DFT results

With optB86b-vdW, we obtain for In₄AlGaN₆ (space group Cm) (remark: doubtful: the gap is so narrow that the bands may be inverted) a harmonic average of the effective mass of holes over crystal directions of 0.144 m₀. Calculations on BiPTa2O4S4 (space group Cm) with DFT-PBE yield a harmonic average of the effective mass of holes over crystal directions of 1.318 m₀.